Task: estimate the r2SCAN+rVV10 on rescaled rev-vdW-DF2 geometries result for interstitial hydrogen just below the silicon-terminated (10-12) surface of TaSi<sub>2</sub> (the most weakly bound atom of an adsorbed layer of 9.8 H atoms/nm² (10 per cell), with the others left on the surface, most stable site 2.15 to 4.3 Å deep) (remark: the same calculation in rev-vdW-DF2 missed its lab check on pure metals; reference state: metastable, as a structure with another adatom moved lies lower).
Answer: energy relative to the H adatom 0.93 eV

Q: What does r2SCAN+rVV10 give for PH<sub>3</sub> on alpha-Al<sub>2</sub>O<sub>3</sub>(0001) bearing 5.1 singly coordinated OH and 5.1 bridging OH per nm² (coverage 0.73 per nm², intact)?
A: The energy cost of deforming the surface to its adsorbed geometry is 0.15 eV, the energy cost of distorting the adsorbate from its free geometry to its adsorbed geometry is 0.02 eV, the interaction energy (E<sub>int</sub>) of the distorted fragments, adsorbate and surface is -0.59 eV, the nonlocal dispersion contribution to the adsorption energy is -0.19 eV, the change in vibrational zero-point energy (ZPE) due to adsorption is 0.08 eV and the highest adsorbate harmonic frequency is 2444 1/cm.

Q: What does RPBE on rescaled r2SCAN geometries give for a free-standing (110) slab, 0.42 nm thick, of Al<sub>2</sub>Pt (Fm-3m) (2 atomic layers) (remark: this method missed its lab check on elements' work functions)?
A: The WF is 4.34 eV.

Q: What does r2SCAN with a full core hole give for an O atom (of a hydroxyl; neighbours Ga at 1.92 Å (which has 4 O), Ga at 1.98 Å (4 O); H at 0.977 Å; 0.98 Å from the defect) at interstitial H (charge +1; as a hydroxyl; nearest metals Ga at 2.4 Å, Ga at 2.5 Å, Ga at 2.5 Å, Ga at 2.6 Å and In at 3.2 Å) in indium gallium oxide (amorphous, 1 In per 1 Ga) (1 eV broadening, energy scale calibrated to ZnO's measured peak) (remark: such values missed their lab check; a learned potential made the glass)?
A: The rising-edge energy at 0.25 Mb in the O K-edge absorption spectrum is 534.16 eV, the centroid energy of the O K-edge absorption spectrum between 528 and 548 eV is 539.42 eV, the 1st peak energy in O K-XANES (of 2 peaks) is 537.2 eV and the energy of the 2nd of 2 peaks in the O K-edge XANES is 539.8 eV.

Task: estimate the optB86b-vdW result for a bilayer of GaSe-type GaInSe2 (Se-Ga-In-Se from the bottom) on SnSe2 in AbC CbbC stacking (sites lettered from the bottom, anions in capitals, strained to a common lattice) (remark: not checked against measurements).
Answer: electrostatic potential difference (vacuum above minus vacuum below) -142.6 mV

Q: What does DFT (r2SCAN) give for the Ca<sub>Ga</sub>–V<sub>O</sub> center in β-Ga<sub>2</sub>O<sub>3</sub> (C2/m) (on the O site with 3 Ga neighbours at a mean 1.91 Å and the Ga site with 6 O neighbours at a mean 2.00 Å, net spin 1 μB at charge +2 and 0 μB at charge +1, in a metastable form at charge +2) (remark: one charge would lose its carrier to a band; this method missed its lab check)?
A: The (2+/+) level relative to the valence band maximum is -0.31 eV and the (2+/+) level's depth below the conduction band minimum is 3.33 eV.

Task: estimate the optB88-vdW//rev-vdW-DF2 result for the reaction H2O2* → 2 OH* on Rh(111) precovered with 1.9 (MeCp) per nm² (1.57 nm² cell) (remark: the same calculation in rev-vdW-DF2 missed its lab check on clean surfaces' barriers).
Answer: forward activation barrier from the adsorbed reactant 0.02 eV and transition-state energy relative to the separately adsorbed products 2.81 eV

Q: What does hybrid DFT (HSE06) give for N on O's site next to S on O's site in wurtzite ZnO (P63mc) (in its lowest form at each charge) (remark: not checked against measurements)?
A: The defect relaxation volume in charge state -1 at E<sub>F</sub> = E<sub>VBM</sub> is 13.1 Å3, the ΔV<sub>rel</sub> (q = -1, E<sub>F</sub> = E<sub>C</sub>) is 10.5 Å3, the strain derivative of the defect formation energy, dE_f/dε, for biaxial tension in the (001) plane, q = -1, E<sub>F</sub> at the VBM is -114 meV/%, the rate of change of the formation energy with uniaxial-stress tensile strain along [100], q = -1, Fermi energy at the valence band edge, lowest value over orientations is -39 meV/% and the maximum strain derivative of the defect formation energy over orientations, uniaxial tension along [100], charge state -1, Fermi level at the VBM is -28 meV/%.